Computed values

LDA predicts that tetragonal Sr3PtO4 (No. 139) has a calculated energy gap of 1.91 eV.